Computed values

GGA-PBE run on monoclinic ordered InGa0.5Al0.5O3 (Cm) finished: hole effective mass (harmonic mean over directions) = 2.772 m_e